Relaxed structures from a DFT study of one Ti atom on free-standing monolayer 1H-MoS2 with one S vacancy in the upper face, at 4% biaxial tension

They can include metastable forms and reference structures, such as a clean host or a free molecule. Learned potentials proposed many of the starting structures, and made any amorphous part.

A slab (Mo27S53Ti, net moment 2 μB), relaxed in r2SCAN+rVV10:
81
Lattice="14.8468 8.5718 0 -14.8468 8.5718 0 0 0 17" pbc="T T F"
S -2.137 14.048 6.77
S 2.109 14.048 6.77
Ti -0.014 14.904 6.888
S -1.702 2.9 7.138
S 1.674 2.9 7.138
S -9.788 5.717 7.135
S 9.761 5.717 7.135
S -11.507 8.629 7.101
S 11.479 8.629 7.101
S -3.397 11.345 7.126
S 3.37 11.345 7.126
S -0.014 11.4 7.059
S -0.013 0.105 7.242
S -4.966 2.889 7.182
S 4.939 2.889 7.182
S -6.578 5.721 7.185
S -3.313 5.731 7.184
S -0.014 5.707 7.176
S 3.286 5.731 7.184
S 6.551 5.721 7.185
S -8.234 8.589 7.172
S -4.974 8.558 7.182
S -1.673 8.553 7.156
S 1.646 8.553 7.156
S 4.947 8.558 7.182
S 8.207 8.589 7.172
S -6.644 11.426 7.17
S 6.617 11.426 7.17
Mo -1.711 12.364 8.53
Mo 1.683 12.364 8.529
Mo 1.707 0.995 8.63
Mo -11.495 6.691 8.567
Mo 11.467 6.691 8.568
Mo -0.014 9.537 8.635
Mo 13.113 9.566 8.629
Mo -6.604 3.82 8.705
Mo -3.315 3.834 8.699
Mo -0.014 3.781 8.674
Mo 3.288 3.834 8.699
Mo 6.577 3.82 8.705
Mo -8.221 6.681 8.69
Mo -4.951 6.672 8.713
Mo -1.66 6.669 8.694
Mo 1.633 6.669 8.694
Mo 4.924 6.672 8.714
Mo 8.193 6.681 8.691
Mo -9.894 9.544 8.676
Mo -6.61 9.533 8.701
Mo -3.323 9.509 8.683
Mo 3.296 9.509 8.683
Mo 6.582 9.533 8.701
Mo 9.867 9.544 8.676
Mo -4.992 12.379 8.662
Mo 4.965 12.379 8.661
Mo -0.014 15.634 9.044
S -11.574 8.549 10.144
S 11.547 8.549 10.144
S -3.29 11.456 10.145
S -0.014 11.51 10.063
S 3.263 11.456 10.145
S -1.726 14.331 10.073
S 1.699 14.331 10.073
S -1.647 2.817 10.193
S 1.62 2.817 10.193
S -4.958 2.864 10.216
S 4.931 2.864 10.216
S -9.912 5.738 10.153
S -6.601 5.722 10.23
S -3.296 5.727 10.229
S -0.014 5.692 10.2
S 3.269 5.727 10.229
S 6.574 5.722 10.23
S 9.885 5.738 10.153
S -8.26 8.585 10.213
S -4.957 8.583 10.225
S -1.641 8.596 10.19
S 1.614 8.596 10.19
S 4.93 8.583 10.225
S 8.233 8.585 10.213
S -6.607 11.443 10.213
S 6.58 11.443 10.213

A slab (Mo27S53Ti, net moment 2 μB), relaxed in r2SCAN+rVV10:
81
Lattice="14.8468 8.5718 0 -14.8468 8.5718 0 0 0 17" pbc="T T F"
S 13.995 8.289 6.594
Ti -13.509 8.202 6.964
S -1.884 14.089 7.115
S 1.698 14.409 7.081
S -1.653 2.869 7.177
S 11.232 8.528 7.174
S 1.745 2.837 7.287
S -9.78 5.711 7.286
S -6.543 5.705 7.326
S -3.274 5.706 7.293
S 0.031 5.706 7.286
S 3.32 5.734 7.316
S 6.567 5.716 7.339
S 9.764 5.653 7.276
S -4.897 8.543 7.338
S -11.184 8.613 7.268
S -1.633 8.558 7.3
S 1.658 8.578 7.287
S 4.928 8.587 7.318
S 8.149 8.567 7.312
S -3.343 11.362 7.306
S -0.017 11.424 7.252
S 6.604 11.431 7.318
S 9.871 11.43 7.292
S 3.307 11.456 7.269
S -8.093 8.571 7.352
S -6.593 11.407 7.35
S -9.827 11.468 7.368
Mo -0.301 15.194 8.43
Mo 12.999 9.413 8.502
Mo 11.435 6.62 8.712
Mo -11.397 6.724 8.75
Mo 1.624 12.452 8.706
Mo -6.583 3.807 8.837
Mo -3.271 3.774 8.768
Mo 0.042 3.758 8.756
Mo -4.895 6.637 8.849
Mo -1.619 6.647 8.809
Mo 1.664 6.678 8.814
Mo 8.197 6.668 8.841
Mo -3.265 9.495 8.844
Mo 0.014 9.537 8.793
Mo 6.56 9.536 8.845
Mo 9.808 9.516 8.805
Mo 3.28 9.561 8.808
Mo -4.961 12.36 8.84
Mo -1.692 12.354 8.771
Mo 4.955 12.402 8.812
Mo 6.628 3.829 8.879
Mo 3.325 3.855 8.857
Mo -8.164 6.654 8.853
Mo 4.932 6.693 8.853
Mo -9.712 9.541 8.878
Mo -6.507 9.51 8.881
Mo -12.762 9.613 8.886
S 1.503 14.489 10.048
S -1.597 2.659 10.167
S 11.555 8.528 10.209
S -1.698 14.366 10.205
S -4.914 2.845 10.325
S -3.232 5.649 10.331
S -9.868 5.709 10.336
S 0.017 5.661 10.297
S 9.878 5.716 10.325
S -1.595 8.556 10.337
S 1.644 8.597 10.326
S -3.278 11.423 10.345
S 0.029 11.495 10.269
S 3.229 11.515 10.286
S 1.643 2.9 10.367
S 4.991 2.888 10.39
S -6.54 5.686 10.375
S 6.581 5.743 10.384
S 3.291 5.753 10.368
S -11.321 8.521 10.398
S -8.114 8.548 10.406
S -4.865 8.533 10.388
S 4.902 8.615 10.359
S 8.206 8.577 10.363
S -6.56 11.431 10.393
S 6.585 11.446 10.35
